First-principles data

PBEsol predicts that the neutral V$_\text{Pt}$ defect in YPtGa$_{3}$ in I-4m2 (supercell size: 25 atoms) has a density of electronic states g(E) within roughly 0.4 eV on either side of the Fermi level of 0.399 states/eV per atom.